Calculated properties

Crystal; Space group; Method; Result
CaPb4P3O13H; P6_3, #173; r2SCAN meta-GGA; volume 14 Å³ per atom
Al7PdBa2; P4mm, #99; r2SCAN, from the optical spectrum; plasma energy of the free electrons 4.12 eV
GaLiCs2F6; P-3m1, #164; r2SCAN meta-GGA; formation energy -3.1 eV per atom
TiLiRbO3; Cmcm, #63; PBEsol, of the electrons alone, at long wavelengths; "refractive index 1.928; birefringence 0.235"